Simulation summary

tetragonal Ta2PbSiGe4 (space group P-42m) by DFT (PBE) (remark: doubtful: the cell and its end members may not have kept one structure) => energy relative to the composition-weighted average of Pb3SiGe4 and Ta3SiGe4 in their P-43m forms -2.847 meV per atom